Formula	Case	Functional	Remark	Result
Mo(N(CH3)2)3 adsorbed on Si-terminated tetragonal MoSi2(112)	-	rev-vdW-DF2	-	shortest bond from adsorbate Mo to surface Si 2.42 Å; shortest bond from adsorbate Mo to surface Mo 3.19 Å; shortest bond from adsorbate N to surface Si 1.82 Å; longest Mo-N bond length within the adsorbate 2.48 Å; C-N bond length within the adsorbate 1.47 Å
surface-bound MoOI2 on silicon-terminated Mo3Si(110)	-	rev-vdW-DF2	-	shortest bond from adsorbate Mo to surface Si 2.42 Å; shortest bond from adsorbate Mo to surface Mo 2.70 Å; shortest bond from adsorbate I to surface Si 2.97 Å; shortest bond from adsorbate I to surface Mo 2.97 Å; shortest bond from adsorbate O to surface Si 1.74 Å; shortest bond from adsorbate O to surface Mo 2.17 Å
Mo(N(CH3)2)2 adsorbed on Si-terminated Mo5Si3(110)	-	rev-vdW-DF2	-	shortest bond from adsorbate Mo to surface Si 2.44 Å; shortest bond from adsorbate Mo to surface Mo 3.04 Å; shortest bond from adsorbate H to surface Mo 2.07 Å; shortest bond from adsorbate N to surface Mo 2.24 Å; longest Mo-N bond length within the adsorbate 2.17 Å; longest C-N bond length within the adsorbate 1.48 Å
MoCl4* on Si-precovered Mo(110), 10.7 Si nm⁻²	1.12 nm² of surface per periodic cell	rev-vdW-DF2	-	shortest bond from adsorbate Mo to surface Si 2.51 Å; shortest bond from adsorbate Cl to surface Si 2.28 Å; longest Mo-Cl bond length within the adsorbate 2.50 Å
MoF6 adsorbate on a clean TiSi2(001) substrate (C54 phase)	molecular adsorption, coverage 0.64 nm⁻²	r2SCAN+rVV10	partly dissociated, with a bond stretched by over 18%; the thin slab distorts; the surface is metastable, as it has a lower form; at best metastable, as a reacted form is lower in r2SCAN+rVV10; a bond of the surface opens	shortest bond from adsorbate Mo to surface Si 2.48 Å; shortest bond from adsorbate F to surface Ti 1.93 Å; shortest bond from adsorbate F to surface Si 1.72 Å; largest change in Mo-F bond length on adsorption 0.425 Å